Computed values

Task: estimate the r2SCAN+rVV10 result for TlBi2 (space group No. 191).
Answer: shear modulus 12 GPa and E 33 GPa

Task: estimate the an optimally tuned hybrid with spin-orbit coupling result for Mg13TeS12 (space group No. 12).
Answer: calculated energy gap 2.27 eV

In the lab, Mo3Os (Pm-3n) shows a density of 13.1 g/cm³ (approximate).
Q: What does r2SCAN give for A15 Mo3Os?
A: The volumetric mass density is 12.94 g/cm^3, the ΔE vs. competing phases is 22 meV/atom, the energy of cohesion is 6.21 eV atom⁻¹ and the DOS at EF is 0.91 per eV per atom.

Q: What does r2SCAN give for Li2BeGeS4 (space group No. 82)?
A: The self-trapping energy EST of a hole is 0.04 eV and the separation between the STH level and the top of the valence band is 0.94 eV.